Simulation summary

DFT-HSE06 gives V_O–2F complex near the interface of a-Al₂O₃ on a-InGaZnO₄ (within non-crystalline InGaZnO₄, 0.2 Å from interface no. 1) (remark: one site in one model; a lower structure may be missing; includes a wider rearrangement of the stack; not checked against measurements) a binding energy relative to 2 separated F interstitials 6.3 Å deep in amorphous InGaZnO₄ (positive for binding), with the Fermi level at the a-InGaZnO₄ CBM of 1.63 eV.